PET-OMAD-S (machine-learned potential) predicts that Cs4Zn3CdAs4 in I-42m, #121 has a cell volume per atom of 28 Å³ per atom.
DFT (PBEsol) predicts that Ba3Ti2O6 in I4/mmm, #139 (remark: doubtful: it relaxed to a cell whose proportions differ from the given one's by over 8%) has an electronic density of states near the Fermi level (within about 0.4 eV) of 0.434 states/eV per atom.
HSE06 hybrid DFT predicts that the (100) surface of LaPd6Te2 in I4mm (4.1 Å film) has a work function of 4.0 eV.
rev-vdW-DF2 gives an aluminum dopant on a bismuth site (site 2 of 2) in Bi<sub>3</sub>Se<sub>4</sub> in R-3m (1 in 12) an energy of substitution of -0.4 eV.
DFT (PBEsol) predicts that a Ta-on-Fe substitution (Ta_{Fe}) in FePt3 in P4/mmm, #123 (1 out of 8) has an electronic density of states near the Fermi level (within about 0.4 eV) of 0.901 states/eV per atom, a spin polarization ratio near the Fermi energy of -3.83 %, a net μ_spin per cell of 4.748 μB and a maximum atom-resolved spin moment of 3.333 μB.
vdW-DF2 gives a (110)-oriented surface of Ca2Ti2SnO8 in C2/m, #12 (slab thickness = 10.5 Å) a calculated energy gap of 2.9 eV.
LC-ωPBE predicts that a Si-on-C substitution (Si_{C}) (site 1 of 2) in SrZnC2N4 in P2_1/m, #11 (1 out of 8) has a calculated largest Eg near the Fermi energy of 8.635 eV and a calculated E_LUMO − E_HOMO of 8.635 eV.
HSE06 hybrid DFT gives NbMoO4 in I-4m2 an electronic density of states near the Fermi level (within about 0.4 eV) of 0.213 states/eV per atom.
DFT-LDA predicts that GeAs2Te4 in R-3m, #166 (remark: doubtful: the gap is so narrow that the bands may be crossed or inverted) has a calculated lowest direct bandgap of 0.139 eV.
optB88-vdW gives Y3Au5 in P-62m, #189 a cell volume per atom of 22 Å³ per atom.
HSE06 hybrid DFT gives MoTe2 in P-6m2, #187 a calculated largest Eg near the Fermi energy of 1.265 eV and a calculated E_LUMO − E_HOMO of 1.265 eV. In experiments on MoTe2 (2H, P63/mmc), the band gap is 1.0 eV (bulk, indirect).
HSE06 hybrid DFT gives Cd4S3Te in Cm a lattice parameter a of 15.80 Å, a b lattice parameter of 4.289 Å, a unit cell dimension c of 7.407 Å, a D_calc of 5.037 g/cm^3, a mean nearest-neighbour distance of 2.588 Å and a conventional unit-cell parameter β of 117.8 °.
r2SCAN+SOC gives W2P3 in C2/m, #12 an electronic density of states near the Fermi level (within about 0.4 eV) of 0.331 states/eV per atom.
r2SCAN meta-GGA predicts that NaAg3ZrSeS3 in R3m, #160 has a transverse acoustic velocity vT in polycrystalline form of 1.688 km/s and a Debye temperature (elastic) of 190.6 K.
DFT (PBEsol) gives a (11-20)-oriented surface of KIrS2 in R3m, #160 (slab thickness = 16.6 Å) a valence band maximum below the vacuum level of 3.4 eV.
r2SCAN+D3(BJ)-ATM predicts that a Br-on-O substitution (Br_{O}) (site 2 of 5) in Li4MoO5 in P-1, #2 (1 out of 20) has an energy of substitution of 3.6 eV.